First-principles data

Within PET-OMat-S (machine-learned potential), orthorhombic Pb2BiTaO6 (space group Amm2, no. 38) (biaxially strained by +3% in the (100) plane) is found to have an energy relative to the unstrained cell of 5.157 meV/atom and a mean in-plane stress, positive in tension of 1.428 GPa.
rhombohedral CePbAl2O6 (space group R32, no. 155) was studied in PBE, where its volume equals 11 Å³/atom.
TiW (space group Cmmm) (-0.8% biaxial strain in the (010) plane) was studied in PBE, where its longest distance from W to its first shell of neighbours equals 2.777 Å and its strain normal to the (010) plane equals 0.738 %.
hexagonal MgSc7 (space group P-6m2, no. 187) (biaxially strained by +1.2% in the (0001) plane) was studied in PBE, where its calculated band gap equals 0.0 eV.